Crystal	Symmetry	System	Theory	Remark	Result
rhombohedral yttrium oxyfluoride	-	Sr on the Y site	DD-RSH-CAM	this charge state isn't settled	d<sub>NN</sub>(Sr–O) at q = -1 2.45 Å; Sr dopant offset from the lattice site at q = -1 0.10 Å
ordered Hf<sub>0.5</sub>Zr<sub>0.5</sub>O<sub>2</sub>	P-1	Sr on the Hf site, alloy with an ordered atomic arrangement	r²SCAN	-	d<sub>NN</sub>(Sr–O) at q = 0 2.28 Å; Sr dopant offset from the lattice site at q = 0 0.18 Å; d<sub>NN</sub>(Sr–O) at q = -1 2.28 Å; Sr dopant offset from the lattice site at q = -1 0.16 Å